{"formula": "InAlGa₂S₆", "sg": "Cm", "xc": "PBEsol+D3(BJ)", "computed band gap E_g [eV]": 1.39}
{"formula": "dititanium carbide", "sg": "Fd3̄m", "case": "+1.6% biaxial strain in the (110) plane", "xc": "DFT (LDA)", "computed band gap E_g [eV]": 0.00}
{"formula": "Mn₂Zn₂N", "sg": "Cmmm", "case": "on the lattice of Mn2Co2N", "xc": "DFT-PBEsol", "computed band gap E_g [eV]": 0.00}
{"formula": "GeSi9", "sg": "Cm", "case": "-1% uniaxial strain along [010]", "xc": "DFT (LDA)", "computed band gap E_g [eV]": 0.40}